EuRhGa intermetallic (P4/nmm)
functional: PBEsol
heat of formation: -0.7 eV atom⁻¹

O6 Pb2 Sb1 Y1 (C2/m)
functional: LDA
heat of formation: -2.3 eV atom⁻¹

ZrCu2Ga intermetallic (P4/mmm)
functional: RPA@r2SCAN
heat of formation: -0.2 eV atom⁻¹

TaAgGa2 intermetallic (P4/mmm)
functional: MACE-MPA-0 (machine-learned potential)
heat of formation: 0.0 eV atom⁻¹

Ge1 Ni4 Si1 (Imma)
functional: MACE-MPA-0 (machine-learned potential)
heat of formation: -0.4 eV atom⁻¹

Br2 Cl4 Rb2 Sn1 (I4/mmm)
functional: r2SCAN
heat of formation: -1.7 eV atom⁻¹

LiSe8 (lithium selenide) (C2/m)
functional: LDA
heat of formation: -0.1 eV atom⁻¹

CsK3Zn2Se4 (cesium potassium zinc selenide) (Cm)
functional: LDA
heat of formation: -1.1 eV atom⁻¹

beta-MoNi4
functional: BEEF-vdW
heat of formation: -0.1 eV atom⁻¹

Li2CuP (F-43m)
functional: HSE06
remark: doubtful: it includes the strain energy of another functional's geometry
heat of formation: -0.6 eV atom⁻¹

Sr6In2GaSi3 (strontium indium gallium silicide) (C2)
functional: SG4
heat of formation: -0.4 eV atom⁻¹

Zr3Au2Ga (P4/mmm)
functional: HSE06
heat of formation: -0.5 eV atom⁻¹